First-principles data

monoclinic HfO2 [P2_1/c], N–H defect pair (N_O–H_i), O site with Hf coordination number 3 and average bond distance 2.08 Å, supercell moment 1 μB for charge +1, 0 μB for charge 0 | HISS (remark: one charge is never the lowest (negative U); the host also self-traps holes; such values missed their lab check) | vertical PL energy, valence band hole captured by the defect at q = 0: 0.38 eV | vertical photoionization energy for hole emission from charge state +1: 3.22 eV
monoclinic ZrO2 [P2_1/c], W-on-Zr substitution (W_Zr), spin state with total moment 0 μB for defect charge +2 and 1 μB for defect charge +1 | r2SCAN meta-GGA (remark: such energies were too low in their lab check) | vertical optical emission energy, conduction band to defect, charge +2 before capture: 0.96 eV | vertical absorption energy for exciting an electron from the defect at charge +1 to the conduction band: 2.59 eV
α-Al2O3 [R-3c], Ru-on-Al substitution (Ru_Al), spin state with total moment 1 μB for defect charge 0 and 0 μB for defect charge -1 | HISS (remark: such values missed their lab check) | vertical optical emission energy, conduction band to defect, charge 0 before capture: 3.39 eV | vertical absorption energy for exciting an electron from the defect at charge -1 to the conduction band: 5.66 eV | vertical PL energy, valence band hole captured by the defect at q = -1: 3.78 eV | vertical photoionization energy for hole emission from charge state 0: 6.06 eV
β-Si3N4 [P6_3/m], Zn-on-Si substitution (Zn_Si), spin state with total moment 2 μB for defect charge 0 and 1 μB for defect charge -1 | HISS (remark: such values missed their lab check) | vertical optical emission energy, conduction band to defect, charge 0 before capture: 4.58 eV | vertical absorption energy for exciting an electron from the defect at charge -1 to the conduction band: 6.34 eV | vertical PL energy, valence band hole captured by the defect at q = -1: 0.29 eV | vertical photoionization energy for hole emission from charge state 0: 2.04 eV
3C-SiC [F-43m], Ni-on-Si substitution (Ni_Si), spin state with total moment 0 μB for defect charge +2 and 1 μB for defect charge +1 | r2SCAN meta-GGA (remark: such energies were too low in their lab check) | vertical optical emission energy, conduction band to defect, charge +2 before capture: 1.50 eV | vertical photoionization energy for hole emission from charge state +2: 0.22 eV
quartz (SiO2) [P3_221], Pb-on-Si substitution (Pb_Si), spin state with total moment 0 μB for defect charge 0 and 1 μB for defect charge -1 | HSE06 hybrid DFT (remark: such energies were too low in their lab check) | vertical optical emission energy, conduction band to defect, charge 0 before capture: 1.75 eV | vertical absorption energy for exciting an electron from the defect at charge -1 to the conduction band: 4.61 eV | vertical PL energy, valence band hole captured by the defect at q = -1: 3.21 eV | vertical photoionization energy for hole emission from charge state 0: 6.07 eV
hexagonal La2O3, missing O atom (v_O), on O bonded to 4 La at 2.39 Å on average, magnetization 0 μB per cell at charge +2 and 1 μB per cell at charge +1, not the lowest-energy form at charge +1 | HISS (remark: such values missed their lab check) | vertical optical emission energy, conduction band to defect, charge +2 before capture: 0.38 eV | vertical absorption energy for exciting an electron from the defect at charge +1 to the conduction band: 2.72 eV
ordered Hf0.5Zr0.5O2 [Pc], Pt-on-Hf substitution (Pt_Hf), spin state with total moment 1 μB for defect charge -5 and 0 μB for defect charge -6 | HSE06 hybrid DFT (remark: it has rearranged away from the named sites; one charge is never the lowest (negative U); an unsure charge correction; the host also self-traps holes; such energies were too low in their lab check) | vertical PL energy, valence band hole captured by the defect at q = -6: 3.18 eV | vertical photoionization energy for hole emission from charge state -5: 5.25 eV
c-In2O3, Cr-on-In substitution (Cr_In), on In bonded to 6 O at 2.18 Å on average, magnetization 2 μB per cell at charge +1 and 3 μB per cell at charge 0, not the lowest-energy form at charge +1 | DD-r2SCAN (remark: the host also self-traps holes; such values missed their lab check) | vertical PL energy, valence band hole captured by the defect at q = 0: 0.27 eV | vertical photoionization energy for hole emission from charge state +1: 2.16 eV
diamond cubic Si [Fd-3m], Au on Si's site next to In on Si's site, net spin 2 μB at charge 0 and 1 μB at charge -1 | HISS (remark: the spin is unsure; such values missed their lab check) | vertical optical emission energy, conduction band to defect, charge 0 before capture: 0.46 eV | vertical absorption energy for exciting an electron from the defect at charge -1 to the conduction band: 0.78 eV | vertical PL energy, valence band hole captured by the defect at q = -1: 0.64 eV | vertical photoionization energy for hole emission from charge state 0: 0.96 eV
InGaZnO4 [P2/m], vacancy–H defect pair (v_Ga–H_i), cation-ordered structure, total magnetic moment 1 μB for q = +1 and 0 μB for q = 0 | HISS (remark: one charge is never the lowest (negative U); such values missed their lab check) | vertical optical emission energy, conduction band to defect, charge +1 before capture: 0.42 eV | vertical absorption energy for exciting an electron from the defect at charge 0 to the conduction band: 3.63 eV | vertical PL energy, valence band hole captured by the defect at q = 0: 0.42 eV | vertical photoionization energy for hole emission from charge state +1: 3.63 eV
wurtzite GaN [P6_3mc], Co-on-Ga substitution (Co_Ga), spin state with total moment 5 μB for defect charge +1 and 4 μB for defect charge 0 | DD-r2SCAN (remark: such values missed their lab check) | vertical optical emission energy, conduction band to defect, charge +1 before capture: 2.90 eV | vertical photoionization energy for hole emission from charge state +1: 0.79 eV
cubic InP [F-43m], Ir-on-In substitution (Ir_In), spin state with total moment 1 μB for defect charge +1 and 2 μB for defect charge 0 | r2SCAN meta-GGA (remark: the spin is unsure; such energies were too low in their lab check) | vertical optical emission energy, conduction band to defect, charge +1 before capture: 0.32 eV | vertical absorption energy for exciting an electron from the defect at charge 0 to the conduction band: 0.61 eV | vertical PL energy, valence band hole captured by the defect at q = 0: 0.42 eV | vertical photoionization energy for hole emission from charge state +1: 0.71 eV
β-Ga2O3, interstitial N (N_i), spin state with total moment 1 μB for defect charge +4 and 0 μB for defect charge +3 | HSE06 hybrid DFT (remark: the same atoms are lower as another defect; such energies were too low in their lab check) | vertical optical emission energy, conduction band to defect, charge +4 before capture: 1.72 eV